Calculated properties

fragmentation of surface-bound Co(CH$_{2}$CHCH$_{2}$)(CO)$_{3}$ into Co(CO)$_{3}$ and CH$_{2}$CHCH$_{2}$ adsorbates on Si-terminated CoSi$_{2}$(111) after preadsorption of 8.1 × 10¹⁴ H atoms/cm², 1.49 nm² cell
functional: rev-vdW-DF2
remark: the layer has a lower arrangement that the search missed; a lower path may have been missed
Co-C distance in the transition state (breaking bond): 3.05 Å
magnitude of the transition state's imaginary frequency (rigid slab): 103 cm-1
net Bader charge on the adsorbate in the transition state: -1.23 e
zero-point correction to the forward barrier: -0.05 eV

gaseous Te(OEt)2, name: diethoxotellurium
functional: G0W0@ωB97X-D3(BJ)//ωB97X-D3(BJ)
remark: not checked against measurements
binding energy of occupied level 14 (counted from the highest, with levels of like energy grouped): 21.0 eV
binding energy of occupied level 15 (counted from the highest, with levels of like energy grouped): 24.0 eV
binding energy of occupied level 16 (counted from the highest, with levels of like energy grouped): 30.6 eV

Si–N bond-breaking reaction between HF and Si(NH$_{2}$)$_{3}$-NH$_{2}$ (silicon nitride in the cluster approximation) under aqueous conditions, 4 further explicit waters, etchant at 1 mol/L, associative path
functional: r2SCAN-D4/SMD//B3LYP-D4
remark: this method missed its lab check; the change with temperature is unreliable; ωB97M-V's Si-N barriers are far below those from measured etch rates
log10 of the Eyring rate per bond in s⁻¹ (80 °C, 1 mol/L of etchant): 9.6

normal Si-Si bond near the SiO$_{2}$/Si$_{0.5}$Ge$_{0.5}$(001) interface (relaxed Si$_{0.5}$Ge$_{0.5}$), 0.7 Å into the Si0.5Ge0.5 from interface 2, at a site bonded to 1 Ge + 1 O + 2 Si, Fermi level at the VBM of Si0.5Ge0.5
functional: HSE06
remark: one site in one model; not checked against measurements
formation energy from the neutral site as built (charge 0): 0.00 eV

GaN, cadmium–oxygen complex ($\mathrm{Cd_{Ga}}$–$\mathrm{O_{N}}$), in its lowest form at each charge
functional: DD-r2SCAN
remark: not checked against measurements
lowest principal value of the elastic dipole (positive if it expands the crystal) (charge 0): 9.8 eV
middle principal value of the elastic dipole (positive if it expands the crystal) (charge 0): 10.3 eV
highest principal value of the elastic dipole (positive if it expands the crystal) (charge 0): 10.6 eV

tetragonal Al$_{3}$Ti (space group I4/mmm, tetragonal), freestanding 1.37 nm (112) film, D022 structure, 6 atomic layers
functional: r2SCAN
remark: this method missed its lab check on elements' work functions; magnetic here, unlike the bulk, perhaps spuriously
work function: 4.16 eV

elementary step Al(Me-amd)Cl2* → AlCl2* + Me-amd* on the Al-terminated NiAl(100) surface, Me-amd: N,N'-dimethylacetamidinate
functional: harmonic transition-state theory on rev-vdW-DF2
remark: this method missed its lab check on barriers; a lower minimum than the products' lies just after the saddle
log10 of the backward rate constant in s⁻¹ (300 °C, per site at unit coverages): 9.7

Ge-segregated Ru(0001)/TaN(0001) coincidence interface, with TaN in the WC prototype and Ta-terminated, one solute atom per 1.01 nm², matched at 16:13 surface cells, rotated by 13.9°, TaN strained by 2.2% and 2.2%
functional: PBEsol
remark: the same calculation in r2SCAN missed its lab check; an idealized interface, with no sites tried inside the TaN; the conductor would break within itself first
Rice-Wang change in the work of separation per solute atom (negative if embrittling) (solute on the TaN fracture surface): -0.65 eV

Janus MoSSe homobilayer with atomic sequence S-Mo-Se-Se-Mo-S and stacking sequence AbA BcB from bottom to top, under a vertical pressure of 2 GPa, sites lettered from the bottom, anions in capitals
functional: HSE06-D3(BJ) on r2SCAN+rVV10 geometries
remark: not checked against measurements
electrostatic potential step (vacuum above minus below): -57.5 mV

amorphous Ga-Zn mixed oxide with a molar Ga-to-Zn ratio of 1:5, O atom (bonded to 4 Zn at 1.80 to 2.25 Å), defect-free, quenched sample 3
functional: LAK on r2SCAN geometries
remark: such values missed their lab check; a learned potential made the glass; the sign means little, as η is near 1
quadrupole coupling C_Q of ¹⁷O: 2.45 MHz

the gas-phase abstraction Ta(CH3)3Cl2 + OH → Ta(CH2)(CH3)2Cl2 + H2O
functional: CCSD(T)//ωB97X-D3(BJ)
remark: the same calculation in ωB97M-V missed its lab check on activation energies; its basis overbinds saddles with such heavy atoms, so the barrier is probably too low
activation enthalpy at 298 K (from separated reactants, doublet path): -41.7 kJ/mol

CH$_{3}$(ads) on NbSi$_{2}$(10-12) (Si-term., 3.9 N(CH$_{3}$)$_{2}$/nm² preadsorbed), 1.53 nm² cell
functional: r2SCAN+rVV10//rev-vdW-DF2
remark: the same calculation in rev-vdW-DF2 missed its lab check on clean surfaces
adsorption energy (negative if bound): -2.16 eV
change in adsorption energy from the clean surface (positive if weaker): 0.36 eV

near-interface Si vacancy at nitrided SiO$_{2}$ on the polar faces of 4H-SiC, 1.3 Å into the 4H-SiC from interface 2, the C face, (000-1), of 4H-SiC against nitrided SiO2, at a site bonded to 2 C + 2 N
functional: HSE06
remark: one site in one model; the defect moves or rebonds away from this site; includes a wider rearrangement of the stack; not converged with the cell's size; this method missed its lab check; includes rebonding
mass-weighted displacement ΔQ between the charge states (+2/0): 13.8 amu^½ Å

S on Si's site near the interface of SiO2 on Si0.75Ge0.25(001) strained to Si, 3.9 Å into the Si0.75Ge0.25 from interface 1
functional: HISS
remark: one site in one model; the same calculation in HSE06 missed its lab check
transition level above valence band of Si0.75Ge0.25 (+2/+1): 0.07 eV
transition level above valence band of Si0.75Ge0.25 (+1/0): 0.80 eV

amorphous In-Ga-Zn oxide (In:Ga:Zn = 5:1:3), O atom (bonded to 2 In and 2 Zn; 3.34 Å from the defect) at an O vacancy with one H 3.0 Å away (charge -1; as H on metal; the missing O was bonded to 1 Ga and 2 Zn; the metals nearest to the vacant site are Ga at 1.6 Å, Zn at 1.7 Å, Zn at 2.0 Å, Zn at 3.0 Å and Zn at 3.2 Å)
functional: LAK on r2SCAN geometries
remark: such values missed their lab check; a learned potential made the glass; it may ionize in a larger cell; metals trap two of the electrons, and in HSE06 such forms are almost never as stable as charge +1; the sign means little, as η is near 1
quadrupole coupling C_Q of ¹⁷O: -1.54 MHz

AlP (F-43m) with Be on 3.12% of the Al sites (7.6×10²⁰ cm⁻³), periodic array of neutral dopants, at the undoped r2SCAN lattice, no spin-orbit coupling
functional: LAK on r2SCAN geometries
remark: not checked against measurements
Fermi level below the valence band edge (undoped host with as many holes in rigid bands): 0.129 eV
density of states at the Fermi level (undoped host with as many holes in rigid bands): 8.6e+21 per eV per cm³

diffusion of the pair of substitutional Al and a vacancy on Si sites in bulk MnP-type NiSi
functional: PBEsol
remark: not checked against measurements
migration barrier: 1.53 eV

a-As$_{2}$Se$_{3}$, reaction As-Se + NH3 → As-NH2 + H-Se of one molecule with one As-Se bond, at one 2.5 Å bond picked as typical, with the attacked As bonded to 3 Se, and the leaving Se to 2 As at an angle of 88° to the bond
functional: r2SCAN on r2SCAN+rVV10 geometries
remark: barely checked against measurements; a learned potential made the glass; probably about 0.2 eV too low, to judge by coupled cluster on molecules; the attacked bond doesn't fully break
transition-state energy (relative to the free gas and the empty glass): 1.52 eV
activation barrier (from the molecule's lowest state beside the bond): 1.25 eV

cubic ordered AlSb$_{0.75}$As$_{0.25}$ (space group P-43m, cubic), titanium-on-aluminum substitution ($\mathrm{Ti_{Al}}$), an ordered alloy
functional: r2SCAN+rVV10 with HSE06 band edges
remark: this method missed its lab check on levels
zero phonon line (electron capture at charge +1): 0.86 eV

carbon-doped oxide (SiCOH) with one CH3 per Si (amorphous Si$_{22}$C$_{22}$O$_{33}$H$_{66}$ model), one NO molecule, at one cell's bottleneck, centred 2.22 Å from the nearest atom of the undisturbed glass, closest contact O to H 2.39 Å
functional: r2SCAN+rVV10
remark: not checked against measurements; the glass is a bond-switching model; the search can miss sites where the gas takes an electron or reacts; the gas only turns or shifts at the saddle; the barrier is only a lower bound for its path; a lower path may be missing
barrier to permeation (highest point of the easiest path through the glass, relative to the free gas): 0.08 eV
barrier to diffusion (highest point of the easiest path through the glass, relative to the lowest site): 0.36 eV
zero-point correction to the barrier to permeation: 0.03 eV

(111) surface of β-PbF$_{2}$, reaction PbI* + F* + HI(g) → PbI2* + HF(g) at a top Pb atom (originally bonded to 7 F), 1.35 nm² cell
functional: rev-vdW-DF2//r2SCAN+rVV10
remark: not checked against measurements; may include a rearrangement of the surface
reaction energy of the ligand's uptake: -0.45 eV

solute Zn at the Σ11 (332) [1-10] symmetric tilt boundary of a bcc Mo bicrystal, 1.07 solute atoms per nm²
functional: PBEsol
remark: the same calculation in r2SCAN missed its lab check
segregation energy from its most stable site in bulk Mo (negative if bound) (most stable site): -0.51 eV

m-ZrO$_{2}$, gallium–scandium complex ($\mathrm{Ga_{Zr}}$–$\mathrm{Sc_{Zr}}$), charge -1, spin 1/2, about C1 symmetry, nucleus: Ga with 6 O at 1.92 to 2.11 Å, part of the defect, 2.11 Å from the atom with the most spin
functional: HSE06
remark: this charge is never the stable one; the isotropic part lacks core polarization
principal ⁶⁹Ga hyperfine value (smallest in size): -52.0 MHz
principal ⁶⁹Ga hyperfine value (middle in size): -52.5 MHz
principal ⁶⁹Ga hyperfine value (largest in size): -55.0 MHz

CdTe, tin-on-cadmium substitution ($\mathrm{Sn_{Cd}}$), charge +2, atom: Te with 1 Sn at 2.81 Å and 3 Cd at 2.96 Å, 2.8 Å from the defect
functional: r2SCAN
Bader charge of Te (ground state): -0.52 e
change in the Bader charge of Te (from the perfect crystal): 0.08 e